RPBE//rev-vdW-DF2 run on (103)-oriented Al3Ti surface in I4/mmm, no. 139, outer planes as cut: Ti/Al/Al/Al at depths of 0.0/0.6/1.1/1.7 Å, axes: 3.8 × 3.8 × 8.6 Å (remark: not checked against measurements) finished: surface energy (at mid-range chemical potentials) = 2.3 J/m²